## IGZO [P2/m], (Hf_In–V_In) defect complex, Ga and Zn ordered in rows, charge -1, spin 1/2, on the In site with 6 O at a mean 2.19 Å and the In site with 6 O at a mean 2.19 Å, about C1 symmetry, nucleus: In with 6 O at 2.09 to 2.27 Å, 2.23 Å from the atom with the most spin
hybrid DFT (HSE06) results
remark: the isotropic part lacks core polarization
isotropic ¹¹⁵In hyperfine coupling a: -75.1 MHz
axial ¹¹⁵In hyperfine coupling b (A∥ = a + 2b): -2.13 MHz